Computed values

| compound | space group | case | measured | functional | result |
|---|---|---|---|---|---|
| ScAl2Ga2N5 | I-4m2 | -1% biaxial strain in the (001) plane | - | HSE06 | calculated smallest direct gap 3.649 eV; strain energy per atom 1.913 meV/atom; mean biaxial stress (tension positive) -2.578 GPa |
| dreyerite (BiVO4) | - | -1.6% biaxial strain in the (100) plane | - | HSE06 | calculated smallest direct gap 3.776 eV; strain energy per atom 7.515 meV/atom; mean biaxial stress (tension positive) -5.146 GPa |
| C14H4Br6N4 | P-1 | - | - | rVV10 | calculated smallest direct gap 1.767 eV |
| AlN | - | - | band gap = 6.2 eV (wurtzite, 298 K) | HSE06 | calculated smallest direct gap 5.618 eV; direction-averaged hole mass m_h (harmonic mean) 0.670 m_e |
| LaBiCu2O4 | P-3m1 | on the lattice of LaYCu2O4 | - | DSH | calculated smallest direct gap 4.113 eV |
| CaPbCl4 | C2/m | - | - | LDA | calculated smallest direct gap 3.461 eV |
| BiTe2Br4 | P-1 | - | - | MN12-SX | calculated smallest direct gap 1.671 eV |
| SrPbSnO4 | Cmcm | on the lattice of SrCaSnO4 | - | HSE06 | calculated smallest direct gap 4.151 eV |